crystal  symmetry  functional  remark  result
GeLaMg₂Pt  I4mm, No. 107  r2SCAN  -  reflectance at 450 nm 53 %; reflectance at 550 nm 58 %; reflectance at 633 nm 62 %; reflectance at 650 nm 62 %
BaCuS₃V  Cmcm, No. 63  r2SCAN  -  NN Cu–S separation 2.27 Å; NN V–S separation 2.51 Å; NN Ba–S separation 3.14 Å
F₆InRh  R3̄, No. 148  r2SCAN  -  band gap pressure coefficient 72.2 meV/GPa; calculated band gap volume deformation potential -2.69 eV; calculated a_V (lowest direct gap) -2.69 eV; B 37.3 GPa
NaTl2CuTe2  Ibam  r²SCAN+rVV10  -  Cu-site V_zz -0.086 ×10²¹ V/m²; quadrupole asymmetry parameter for copper 0.37; magnitude of the Cu quadrupole coupling constant 0.459 MHz; frequency of the uppermost Cu NQR line 0.235 MHz; Te-site V_zz -8.32 ×10²¹ V/m²; quadrupole asymmetry parameter for tellurium 0.39
Nb6FeSn  Pm-3  r2SCAN  -  logarithmic volume derivative of the magnetic moment 1.17; B 170 GPa
As₂RbSe₄  P1̄, No. 2  HSE06  -  calculated E_g^dir 2.16 eV; calculated band gap with SOC 1.81 eV
CeEr₂K₂S₆  C2/m, No. 12  r²SCAN+rVV10 shifted to the HSE06 gap  4f levels left out  calculated absorption edge offset above E_g 0.20 eV; absorption threshold for vertical transitions at α = 10 μm⁻¹ 2.88 eV; α_dir(589 nm) 0.00 per μm; ideal solar cell efficiency η (thickness L = 0.5 μm, direct absorption) 8.2 %
Co₂Ta₂Zn  P4/mbm, No. 127  r2SCAN  -  magnitude of the Co spin magnetic moment with spin-orbit coupling 0.73 μB
Cu₂InIrSc₄  R3̄m, No. 166  r2SCAN  -  bulk modulus B_0 103 GPa
As₃La₄Sb  Pmmm, No. 47  r²SCAN+rVV10  -  average QTAIM charge of La 1.66 e; average QTAIM charge of Sb -1.56 e; average QTAIM charge of As -1.69 e
ScBr2Cl  C2/m  r²SCAN+rVV10  -  conduction-band effective mass 2.60 m₀
Al₇Mg₂Sr₃  R3̄m, No. 166  r2SCAN  -  lightness in the CIE L*a*b* color space 84; CIE a* -2; b* (CIELAB color) 0.00; C* value in CIELAB color space 2
GeLa₂Zn₇  P4̄m2, No. 115  r2SCAN  -  magnitude of the Ge quadrupole coupling constant 38.7 MHz; frequency of the uppermost Ge NQR line 6.44 MHz
Au₄In₂K  I4/mcm, No. 140  r2SCAN  -  reflectance at 450 nm 54 %; reflectance at 550 nm 59 %; reflectance at 633 nm 51 %; reflectance at 650 nm 51 %
silicon monoselenide (SiSe)  Imma, No. 74  r²SCAN+rVV10  -  hole effective mass along [010] 0.19 m₀; hole effective mass along the c axis 1.2 m₀; a-axis hole mass m_h,a 2.6 m₀
K2CePd3S6  Fmmm  r²SCAN+rVV10  -  average QTAIM charge of K 0.85 e; average QTAIM charge of Ce 1.89 e; average QTAIM charge of Pd 0.28 e; average QTAIM charge of S -0.74 e